Calculated properties

Ag13Mg3 (P4mm) by EAM (force field) => elastic stiffness c44 37.25 GPa, Hill-averaged Poisson ratio 0.383, vL (polycrystal) 3.720 km/s, isotropic aggregate VS 1.619 km/s, θD^el 208.1 K